Simulation summary

Compound, Space group, System, Functional, Formation energy (EF = Eg/2) [eV]
Hf2TeS6, No. 12, "nickel substituting for hafnium, growth conditions giving the lowest defect formation energy", r2SCAN+rVV10 with HSE06 band edges, 1.02
AlAgTeSe, No. 24, "fluorine substituting for selenium, growth conditions giving the lowest defect formation energy", r2SCAN+rVV10 with HSE06 band edges, 1.81